We ran SevenNet-l3i5 (machine-learned potential) on tetragonal Zn₂TiSiO₆ [No. 123] and found that its E_f is -1.83 eV atom⁻¹.
When hexagonal HfN [No. 194] (uniaxial strain ∥ [0001]: -1.2%) is calculated with PET-OMAD-S (machine-learned potential), the energy difference ΔE with respect to the unstrained lattice is 2.391 meV atom⁻¹ and the uniaxial stress (+ tensile, − compressive) is -5.697 GPa.
When CoPd3Si4 [Pm] (-2.4% biaxial strain in the (001) plane) is calculated with PET-MAD-S 1.6 (machine-learned potential), the energy difference ΔE with respect to the unstrained lattice is 12.79 meV atom⁻¹ and the ⟨σ∥⟩ (tension positive) is -6.238 GPa.
We ran GFN1-xTB (tight binding) on orthorhombic AlB₃N₄ [No. 44] (at a pressure of 2 GPa) and found that its mean atomic volume is 10.2 Å^3/atom.